Simulation summary

ωB97M-V//PBE0-D3(BJ) predicts that the gas-phase reaction AsCl2(OEt) → AsCl2 + OEt (remark: not checked against measurements) has a bond dissociation enthalpy at 298 K of 304.4 kJ/mol, a Gibbs energy of reaction at 298 K and 1 bar of 248 kJ/mol, a Gibbs energy of reaction at 500 K and 1 bar of 208 kJ/mol and a Gibbs energy of reaction at 700 K and 1 bar of 169 kJ/mol.
HSE06-D3(BJ)//r²SCAN+rVV10 predicts that the reaction Al(CH3)2* + F* → Al vacancy + AlF(CH3)2(g) at a top Al atom (originally bonded to 5 F) on α-AlF3 (11-20) (cell area 1.39 nm²) (remark: not checked against measurements; a state may be metastable) has a desorption energy of the etch product of 2.42 eV.
CCSD(T)//PBE0-D3(BJ) gives the gas-phase reaction Bi(OMe)3 → BiH(OMe)2 + HCHO (remark: not checked against measurements) an activation enthalpy at 298 K (one step) of 176.1 kJ/mol.
r²SCAN+rVV10 gives pseudomorphic Nb/Pd(110) (2 monolayers) (remark: the program warned about an electronic state; the slab's magnetism may be an artefact) a work function of 3.91 eV, a shortest distance from the first layer to substrate Pd of 2.72 Å, a Bader charge per atom of the first layer of 0.66 e, a magnitude of the top layer's Hirshfeld spin moment per atom of 0.30 μB and a top layer's d-band centre relative to the Fermi level of 0.81 eV.
LDA on r²SCAN+rVV10 geometries predicts that a slab model of the tetragonal ZrO2 (101) surface (P42/nmc, free-standing, 5 cation layers) (Miller indices referred to a 3.6 × 3.6 × 5.2 Å cell, 5 H2O adsorbed per 45 Å² surface cell on each side) (remark: the same calculation in r2SCAN+rVV10 missed its lab check) has a surface energy (mean of both faces, relative to the crystal and free H2O at 0 K) of -1.03 J/m2 and an energy change from the bare film (per H2O taken up, negative if favorable) of -1.384 eV.
B2GP-PLYP-D3(BJ)//ωB97X-D3(BJ) predicts that the DEA reaction of an isolated B(OH) molecule yielding B⁻ and neutral OH (remark: not checked against measurements) has a thermochemical threshold energy at 0 K of 6.45 eV.
PBEsol ΔSCF on r²SCAN+rVV10 geometries gives a surface Al atom (bonded to 3 N, and to Cl of the adsorbate; 0.1 Å below the adsorbate-free surface's top heavy atom) beside reacted BCl3 (split into BCl2 (on Al and N) and Cl (on Al)) on bare AlN(10-10) surface (at a coverage of 1.08/nm²) (remark: its lab check passed, but had no case like this; its calibration, in a metal, may not carry over; other products may be lower) a core-level Al 2p3/2 binding energy (from the vacuum level of the adsorbate-free surface, calibrated to one measured line) of 79.15 eV.
DD-RSH-CAM predicts that a substitutional Ge impurity at the Si site in 4H-silicon carbide (P63mc, hexagonal) (lattice site of multiplicity 2 and Wyckoff letter b, bonded to 4 C, bond lengths averaging 1.89 Å) has a distance from the Ge atom to its nearest neighbour, C (charge 0) of 1.95 Å and a displacement of the Ge atom from the lattice site (charge 0) of 0.00 Å.
CCSD(T)//ωB97X-D3(BJ) predicts that the gas-phase dissociation GaMeBr2 → GaMeBr + Br (remark: not checked against measurements) has a bond dissociation energy at 0 K of 3.79 eV.
harmonic transition-state theory on rev-vdW-DF2 gives the reaction SiFN(CH3)2* → SiN(CH3)2* + F* on Si-terminated IrSi(011) (axes b < a < c) (remark: this method missed its lab check on barriers) a log10 of the forward rate constant in s⁻¹ (200 °C) of 4.3, a log10 of the forward rate constant in s⁻¹ (300 °C) of 6.0, a log10 of the forward rate constant in s⁻¹ (400 °C) of 7.2 and a log10 of the backward rate constant in s⁻¹ (300 °C, per site at unit coverages) of 9.0.
r²SCAN+rVV10 predicts that the reaction Si-N + NH3 → Si-NH2 + H-N of one molecule with one Si-N bond in hydrogenated amorphous silicon carbonitride (SiCN:H) with 39% H (modelled as Si36N22C28H54) (at one 1.72 Å bond picked as typical, with the attacked Si bonded to 2 N and 2 C, and the leaving N to 3 Si at angles of 113° and 121° to the bond) (remark: the glass is a bond-switching model; other bonds change too; the attacked bond doesn't fully break) has a zero-point correction to the reaction energy (from the free gas and the empty glass) of 0.12 eV.
r²SCAN+rVV10//rev-vdW-DF2 gives H scission step AlH2(N(CH3)3)* → AlH(N(CH3)3)* + H* on the (111) facet of Ir (remark: the same calculation in rev-vdW-DF2 missed its lab check) an activation barrier from the adsorbed reactant of 0.17 eV.
PBE0-D3(BJ)/SMD//B3LYP-D4 gives the transformation of CH3C(O)OOH plus GeF3(GeH3) into CH3COOH plus GeF3(OGeH3) under aqueous conditions (purely implicit solvation in pure water, undissociated molecules at 1 M) (remark: checked against only a few measurements) a Gibbs energy of reaction at 25 °C of -317.1 kJ/mol.
RPBE gives the coincidence interface of NiAl(110) with N-terminated wurtzite AlN(000-1) (matched at 8:11 surface cells, rotated by 12.4°, AlN strained by 3.7% and -2.7%) (remark: not checked against measurements; an idealized interface; the partner is strained, as a thick film wouldn't be; a lower structure may exist; its electronic or magnetic state is unsure) a work of cleaving inside the NiAl, leaving its interfacial layer attached of 2.81 J/m².
HSE06-D3(BJ)//r²SCAN+rVV10 gives the reaction O-H* + Ru(PhEt)(Et-chd) → O-Ru(PhEt)(Et-chd·H)* (Ru(PhEt)(Et-chd) = (1-ethyl-1,4-cyclohexadiene)(ethylbenzene)ruthenium) at a full inhibitor layer of butylphosphonic acid (bound by BuPO3H2 + OH* → PC4H10O3* + H2O; 0.7 per nm²) on methylated amorphous SiO2 as a model for SiOCH, with 2.8 Si–CH3 nm⁻² and 1.4 OH nm⁻² (supercell area of 1.45 nm²) (remark: not checked against measurements; one patch of a glass that a learned potential made; the slab may have a lower form) a transition-state energy (relative to the separated reactants) of 1.00 eV, an activation barrier (from the adsorbed state) of 2.03 eV, a shift of the transition-state energy by the inhibitor (inhibited less uninhibited surface, each at its best site) of 0.50 eV and a reaction energy (from the separated reactants to the adsorbed products) of 0.13 eV.
CCSD(T)//ωB97X-D3(BJ) gives electron-impact dissociative attachment of SnHF2 gas forming SnF2 and H⁻ (remark: not checked against measurements) a thermochemical threshold energy at 0 K of 0.05 eV.
ωB97M-V/C-PCM//B3LYP-D4 with no outer waters predicts that the aqueous complexation reaction [Ga(C3H4N2)(H2O)5]3+ + C3H4N2 = [Ga(C3H4N2)2(H2O)4]3+ + H2O (ligand, in any protonation state: pyrazole) (remark: the same calculation in ωB97M-V/SMD missed its lab check) has a log10 of the binding constant at 25 °C of 5.6.
a collision-limit estimate on ωB97M-V//PBE0-D3(BJ) gives the gas-phase reaction SiMe3(hfac) → SiMe3 + hfac (hfac: hexafluoroacetylacetonato) (remark: not checked against measurements) a log10 of an upper bound on the high-pressure rate constant in s⁻¹ (200 °C) of -30.1, a log10 of an upper bound on the high-pressure rate constant in s⁻¹ (300 °C) of -21.3 and a log10 of an upper bound on the high-pressure rate constant in s⁻¹ (400 °C) of -15.1.
HSE predicts that LaNiSn2 (Cmcm) (r2SCAN structure, axes a < c < b) has a product ρλ of resistivity and mean free path (constant mean free path, along a) of 16.8 ×10⁻¹⁶ Ω m², a product ρλ of resistivity and mean free path (constant mean free path, along b) of 22.6 ×10⁻¹⁶ Ω m², a product ρλ of resistivity and mean free path (constant mean free path, along c) of 15.7 ×10⁻¹⁶ Ω m² and a product ρλ of resistivity and mean free path (constant mean free path, from the conductivity's mean over directions) of 17.9 ×10⁻¹⁶ Ω m².
RPBE//rev-vdW-DF2 gives a layer of atomically adsorbed oxygen on the Si termination of ZrSi2(021) (axis convention c < a < b) (A = 0.92 nm²) (remark: not checked against measurements; the surface itself rearranges; may be far too high, as forms that rebuild the surface were set aside) a mean formation energy per adsorbate (15.3 per nm², against O2(g)) of -3.31 eV and a mean formation energy per adsorbate (17.5 per nm², against O2(g)) of -3.29 eV.
r²SCAN with a full core hole gives an O atom (neighbours Zn at 1.97 Å (which has 4 O), Zn at 1.98 Å (4 O), In at 2.09 Å (5 O), Zn at 2.27 Å (4 O); 2.37 Å from the defect) at an O vacancy (charge 0; the missing O was bonded to 1 In and 3 Zn; nearest metals Zn at 1.7 Å, Zn at 1.9 Å, In at 2.0 Å, Zn at 2.5 Å and Ga at 3.5 Å) in InGaZnO4 (amorphous) (remark: such values missed their lab check; a learned potential made the glass; it may ionize in a larger cell) a shift of the onset of the O K-edge absorption (relative to the same atom without the defect) of 0.01 eV and a shift of the centroid of the O K-edge absorption (relative to the same atom without the defect) of -0.52 eV.
rev-vdW-DF2 predicts that OH adsorbed on the Cu(111) surface has a shortest bond from adsorbate O to surface Cu of 2.02 Å and a O-H bond length within the adsorbate of 0.97 Å.
r²SCAN+rVV10 predicts that the etch step (*Si)2(*SiH)CH + HCl(g) → (*Si)2CH2 + *SiHCl (HCl breaking the C-Si dimer bond; C in place of the reacting Si atom) on Si(100)-(2×1), with one H on each dimer atom (1.18 nm² cell) (remark: its k-points omit Γ, so the gap may be too wide) has a highest occupied level of the slab (before the step, relative to vacuum) of -5.20 eV and a lowest unoccupied level of the slab (before the step, relative to vacuum) of -3.55 eV.
r²SCAN+rVV10 predicts that the reaction Si-C + HF → Si-F + H-C of one molecule with one Si-C bond in amorphous SiBCN with 8% H (modelled as Si28B24N54C8H10) (at one 1.98 Å bond picked for a low transition state, with the attacked Si bonded to 3 N and 1 C, and the leaving C to 1 B and 3 Si at angles of 97°, 102° and 136° to the bond) (remark: this method missed its lab check on reaction energies; the glass is a bond-switching model; other bonds change too; this glass's gap and easiest reactions may be those of defects; the molecule splits at another bond first) has a reaction energy (from the free gas and the empty glass, negative if favourable) of 1.08 eV.